Computed values

tetragonal ScB4 (space group #127) / r²SCAN / ΔHf: -0.53 eV per atom
triclinic K2FeSnCl6 (space group #2) / r²SCAN+U+rVV10 / E_hull: 46 meV atom⁻¹ / ρ: 2.86 g cm⁻³ / spin-orbit-corrected formation energy per atom: -1.587 eV per atom